formula & symmetry & case & functional & remark & result \\
\hline
ordered Sb$_{2}$S$_{0.5}$Se$_{0.5}$Te$_{2}$ & - & neutral Sb vacancy defect (site 2 of 4) in a sheet, periodic cell with 20 atoms & DFT (PBEsol) & doubtful & net spin moment of the cell 0.146 μB; largest spin moment on one atom 0.013 μB \\
Ge$_{2}$VF$_{8}$ & C2/m & neutral F vacancy defect (next to 1 V), periodic cell with 33 atoms & DD-RSH-CAM & - & calculated gap between filled and empty levels 3.075 eV; net spin moment of the cell 4 μB; largest spin moment on one atom 1.619 μB \\
Ta4Mo & R-3m & (0001) surface, 14.1 Å film & TM & - & density of states within about 0.2 eV of the Fermi level 1.249 states/eV per atom \\
TiWSi$_{2}$ & Pmn2$_{1}$ & (100)-oriented surface, 6.0 Å thick & MACE-MPA-0 (machine-learned potential) & - & surface energy 1.70 J/m² \\